DFT results

vapor-phase ligand metathesis of YCl3 with Si2H6 giving YHCl2 and SiH3SiH2Cl | ωB97X-D3(BJ) | new Y–H bond length in the first product 1.97 Å | Y–H Mayer bond order in the first product (new bond) 0.95 | Y Hirshfeld charge (first product) 0.86 e | interatomic distance R(Si-Cl) of the newly created bond in the second product 2.06 Å | MBO of the newly formed Si–Cl bond in product 2 1.11 | Si Hirshfeld charge (reaction site, product 2) 0.25 e
CO on Se's site in free-standing monolayer InSe | r²SCAN+rVV10 (remark: the same atoms are lower as another defect; such values missed their lab check) | ε(+/0) − E_v 0.65 eV | E_c − ε(+/0) 1.42 eV | position of the +1/0 defect transition level relative to E_vac -5.62 eV | ε(0/−) − E_v 1.91 eV | E_c − ε(0/−) 0.16 eV | position of the 0/-1 defect transition level relative to E_vac -4.36 eV
near-interface Ge dangling bond (back bonds: 2 Ge, 1 O) in GeO2 on Ge(001), 0.9 Å into the Ge from interface 1, total charge 0, reaction: Ge-H + H2O → Ge-OH + H2 | HISS (remark: one path at one site in one model; an end point may not be fully relaxed; the path dips below its start; the products have a lower arrangement; not checked against measurements) | ΔE = E_final − E_initial 0.49 eV
InF3(01-12), ligand transfer F* + Si(CH3)4 → CH3* + SiF(CH3)3, which hands CH3 to a top In atom (originally bonded to 6 F), 1.17 nm² cell | transition-state theory on r²SCAN+rVV10 (remark: this method missed its lab check on barriers; a lower path may exist) | base-10 logarithm of the forward rate constant in s⁻¹ at 150 °C, with the adsorbed state as the initial state 2.3 | base-10 logarithm of the forward rate constant in s⁻¹ at 250 °C, with the adsorbed state as the initial state 4.3 | base-10 logarithm of the forward rate constant in s⁻¹ at 350 °C, with the adsorbed state as the initial state 5.6
clean TiN (100) facet, reaction Ru(EtCp)(dmpd) → Ru(EtCp)* + dmpd* (Ru(EtCp)(dmpd) = (2,4-dimethylpentadienyl)(ethylcyclopentadienyl)ruthenium) at a full inhibitor layer of ethanol (bound by EtOH → C2H5O* + ½ H2; 6.7 per nm²), less one molecule per cell,, 1.78 nm² periodic slab model | r²SCAN+rVV10 (remark: not checked against measurements; from a constrained structure, not a true saddle) | transition-state level, with the zero of energy at the separated reactants 5.41 eV | activation barrier from the adsorbed state 6.13 eV | shift of the transition-state energy by the inhibitor, inhibited less uninhibited surface, each at its best site 5.33 eV
alpha-Al2O3 (R-3c), Ga on Al's site next to interstitial O, charge 0, atom: Ga with 6 O at 1.87 to 2.11 Å, part of the defect | HSE06 ΔSCF on r²SCAN geometries (remark: such values missed their lab check, which had only other elements) | Ga 2p binding energy minus that of gallium substituting for aluminum in charge state 0 0.18 eV
the gas-phase reaction RhF2 → RhF + F | a collision-limit estimate on ωB97M-V//PBE0-D3(BJ) (remark: not checked against measurements; spin-orbit coupling is treated only roughly; the program warned about an electronic state) | maximum possible log10 k∞ at 200 °C, k∞ in s⁻¹ -29.8 | maximum possible log10 k∞ at 300 °C, k∞ in s⁻¹ -21.7 | maximum possible log10 k∞ at 400 °C, k∞ in s⁻¹ -16.0
Si (Fd-3m), in shear on (111) along [1-10], other stresses relaxed | RPBE | true shear stress at a shear strain of 21% 8.41 GPa | true shear stress at a shear strain of 24.5% 8.77 GPa | true shear stress at a shear strain of 28% 8.80 GPa | true shear stress at a shear strain of 31.5% 8.47 GPa
RhF* + H* → Rh* + HF* on RhAl(110) (mixed Al/Rh termination) | harmonic transition-state theory on optB88-vdW//rev-vdW-DF2 (remark: the same calculation in rev-vdW-DF2 missed its lab check on barriers; the saddle is only one stage's, and another may be higher; DFT didn't follow the whole path) | log10 of the forward rate constant in s⁻¹ at 200 °C, per site at unit coverages 6.4 | log10 of the forward rate constant in s⁻¹ at 300 °C, per site at unit coverages 7.5 | log10 of the forward rate constant in s⁻¹ at 400 °C, per site at unit coverages 8.3 | log10 of the backward rate constant in site⁻¹ s⁻¹ at 300 °C and unit coverages 11.3
bare cubic TaN(100), distorted, reaction HfI4 → HfI3* + I*, 1.54 nm² cell, gas at 10 Pa | transition-state theory on optB88-vdW//r²SCAN+rVV10 (remark: r2SCAN+rVV10 missed its lab check on sticking probabilities; its electronic state is in doubt; the ideal slab's distortion is peculiar to this cell; the product is barely a minimum) | log10 of the reverse rate constant in s⁻¹ at 250 °C 11.9
Mo2C (Pbcn), tungsten diffusing by the vacancy mechanism, on the Mo site, paired with a V_Mo, axes a < c < b | optB86b-vdW on r²SCAN geometries (remark: not checked against measurements; activation energies built on it missed their lab check) | migration energy in the (010) plane 2.71 eV | upper limit on the migration energy for diffusion in all three dimensions 2.97 eV | highest transition-state energy among the impurity hops, referenced to the ground-state impurity–vacancy complex 2.71 eV
surface reaction Rh(C2H5)Cl2* + H* ⟶ RhCl2* + C2H6* on the Rh(111) slab | harmonic transition-state theory on optB88-vdW//rev-vdW-DF2 (remark: the same calculation in rev-vdW-DF2 missed its lab check on barriers) | log10 of the forward rate constant in s⁻¹ at 200 °C, per site at unit coverages 4.3 | log10 of the forward rate constant in s⁻¹ at 300 °C, per site at unit coverages 5.9 | log10 of the forward rate constant in s⁻¹ at 400 °C, per site at unit coverages 7.0 | log10 of the backward rate constant in site⁻¹ s⁻¹ at 300 °C and unit coverages 4.0
the gas-phase dissociation Ir(CO)(CNMe) → Ir(CO) + CNMe, CNMe: methyl isocyanide | B2GP-PLYP-D3(BJ)//ωB97X-D3(BJ) (remark: not checked against measurements) | D_0 2.44 eV
amorphous 5:1:3 indium-gallium-zinc oxide, O atom (bonded to 2 In, 1 Ga and 1 Zn at 1.85 to 2.34 Å), undefected host, quenched structure no. 1 | DFT (r2SCAN) (remark: such values missed their lab check; a learned potential made the glass) | ¹⁷O C_Q -2.70 MHz | EFG asymmetry parameter η 0.78
Mo–O bond cleavage in MoO2(OH)-OMoO2OH (a cluster model of MoO3) by HF together with H3O⁺ in aqueous solution, explicit solvation by 3 extra waters, 1 molar etchant in preassociated form, bond from metal to entering group formed first | r²SCAN-D4/SMD//B3LYP-D4 (remark: this method missed its lab check; in ωB97M-V/SMD it lies below a neighboring minimum, so is no barrier from that side; includes the metal's uptake of water; the metal may hold too few waters; forms with a further bridge, which can be much lower, were left out) | G(TS1) − G(separated reactants) for Mo–F bond formation with H transfer at 25 °C 21.7 kJ/mol | Gibbs energy ΔG of the Mo–O bond-breaking transition state TS3 at 25 °C referenced to infinitely separated reactants 27.1 kJ/mol
monolayer WS2 on monolayer MoS2 at 0° twist with AbA CaC stacking, stacking sequence read from the bottom up, capital letters denote anions, lattice-matched by strain | HSE06-D3(BJ) on r²SCAN+rVV10 geometries (remark: not checked against measurements) | potential step ΔV (upper minus lower vacuum) 72.8 mV
the first transition state in the aqueous cleavage of the Si-N bond of SiF2-NH in the ring SiF2NH(SiH2NH)2 (a cluster model of silicon nitride) by water, 3 further explicit waters, in pure water, associative path; at this point: Si-O forms | B3LYP-D4/C-PCM | Si(central)–N(leaving) bond length 1.715 Å | absolute value of the imaginary frequency 119 cm⁻¹ | incipient Si–O bond length 2.411 Å | angle of the bond being formed to the leaving-group bond 81 deg
4H-SiC(0001), with one OH on each top Si atom, reaction O-H* + Hf(NMe2)4 → O-Hf(NMe2)3* + HNMe2 (first ligand exchange), 0.98 nm² simulation cell | HSE06-D3(BJ)//r²SCAN+rVV10 (remark: r2SCAN+rVV10 missed its lab check on barriers; a barrierless path may exist; a lower path may exist; on the hexagonally stacked one of this polytype's two terraces) | activation energy from the adsorbed state 0.20 eV | ΔE‡ measured from the infinitely separated reactants -0.65 eV
surface reaction CH3C(O)CHC(O)CH2O* + O* ⟶ CH3C(O)CHC(O)CHO* + OH* on the Cu(111) slab | rev-vdW-DF2 (remark: not checked against measurements) | reaction energy with each species adsorbed separately -0.19 eV
the gas-phase reaction In(OEt)3 → InH(OEt)2 + MeCHO | transition-state theory on PBE0-D3(BJ) (remark: not checked against measurements) | base-10 logarithm of the high-pressure limiting rate constant (in s⁻¹) at 200 °C -0.5 | base-10 logarithm of the high-pressure limiting rate constant (in s⁻¹) at 300 °C 2.0 | base-10 logarithm of the high-pressure limiting rate constant (in s⁻¹) at 400 °C 3.7
the gas-phase reaction InCp + H2O → In(OH) + CpH | ωB97M-V//PBE0-D3(BJ) (remark: not checked against measurements; the barrier from the reactants' complex may be much higher) | enthalpy of activation at 298 K (one step, relative to separated reactants) 69.0 kJ/mol | ΔG‡ (298 K, 1 bar), one step, relative to separated reactants 107 kJ/mol | ΔG‡ (500 K, 1 bar), one step, relative to separated reactants 134 kJ/mol | ΔG‡ (700 K, 1 bar), one step, relative to separated reactants 161 kJ/mol
gaseous IrCp2⁻, anion of: bis(cyclopentadienyl)iridium | ωB97M-V//ωB97X-D3(BJ) | ground-state spin multiplicity (2S + 1) 1
Al3Sc (Pm-3m), isolated [111] nanowire with a diameter of 1.31 nm, made, 56 atoms per unit cell, composition Al42Sc14 | PBEsol on rescaled r²SCAN geometries | density of states at the Fermi level 0.387 states/(eV atom)
gas-phase dissociative ionization e⁻ + GeHEt3 → GeEt3 + H⁺ + 2 e⁻ | r²SCAN-D4//ωB97X-D3(BJ) (remark: not checked against measurements) | E_th (thermochemical, 0 K) 17.09 eV
P42/nmc-phase HfO2 whose cation sites are 6.25% Al and whose O sites are 1.56% vacant, the vacancies compensating the dopant, coherent with the (111) plane of the polar phase at -2% biaxial strain, in its own most stable orientation, one SQS supercell (Hf30Al2O63) | r²SCAN+rVV10 (remark: not checked against measurements; the tetragonal cell is distorted, and is tetragonal only on average) | minimum pseudocubic lattice parameter 5.032 Å | intermediate axis length of the pseudocubic unit cell 5.043 Å | longest pseudocubic axis 5.165 Å
dissociation of adsorbed AlH(CH3)Cl into AlH(CH3)* and Cl* on Al-terminated Al3Ta(110) | r²SCAN+rVV10//rev-vdW-DF2 (remark: the same calculation in rev-vdW-DF2 missed its lab check; the top lies below the separated reactants or products) | E_a from the adsorbed reactant 0.44 eV | apparent activation barrier, referenced to the gas-phase reactant -1.77 eV
first intermediate formed when aqueous HF cleaves the Si-N bond of the silicon nitride model cluster SiF3-NH2, 3 further explicit waters, etchant at 1 mol/L, associative path; at this point: adduct | ωB97M-V/SMD//B3LYP-D4 | WBI of the Si–N bond to the leaving group 0.71 | intrinsic atomic orbital partial charge on the central silicon atom 2.02 e | leaving N atom charge (IAO) -0.99 e
InGaZnO4 in the amorphous phase, O atom (bonded to 3 In and 1 Ga; 3.69 Å from the defect) at interstitial H (charge +1; as a hydroxyl; nearest metals Ga at 2.5 Å, In at 2.6 Å, In at 2.7 Å, In at 2.9 Å and Ga at 2.9 Å) | DFT (r2SCAN) (remark: such values missed their lab check; a learned potential made the glass; includes a lasting rearrangement of the glass) | ¹⁷O C_Q 2.68 MHz | EFG asymmetry parameter η 0.84
aqueous cleavage of the Si-F bond of Si(OSiH3)3-F (a cluster model of fluorinated SiO2) by HO2⁻ (keeping its O-O bond), extra explicit waters: 3, etchant: 1 M, mechanism: associative | ωB97M-V/SMD//B3LYP-D4 (remark: this method missed its lab check; the vibrations don't confirm a saddle) | ΔE‡_el (separated reactants → TS1, Si-O bond formation) -45.7 kJ/mol
the gas-phase dissociation Ge(O)Me⁻ → GeO + CH3⁻ | ωB97M-V//ωB97X-D3(BJ) (remark: not checked against measurements) | energy change on dissociation at 0 K 2.55 eV
monoclinic HfO2, H_i-Zr_Hf associate, N↑ − N↓ equivalent to 0 μB at q = +1 and 1 μB at q = 0 | DD-r²SCAN (remark: one charge is never the lowest (negative U); such values missed their lab check) | lattice relaxation energy in charge state +1, starting from the relaxed structure of charge state 0 1.01 eV | Huang–Rhys factor on the q = +1 potential energy surface, starting from the q = 0 structure 21 | effective vibrational quantum ħΩ at charge +1 along the generalized coordinate Q between charge states +1 and 0 41 meV | effective vibrational quantum ħΩ at charge 0 along the generalized coordinate Q between charge states +1 and 0 38 meV
W6 cluster on freestanding monolayer MoS2 with one in 16 top S atoms missing, lowest-lying isomer found, unreacted with the support | HSE06+D3(BJ)//r²SCAN+rVV10 (remark: the same calculation in r2SCAN+rVV10 missed its lab check; each separated part has a vacancy of its own) | energy per atom to break the cluster up completely into isolated adatoms on the surface 0.40 eV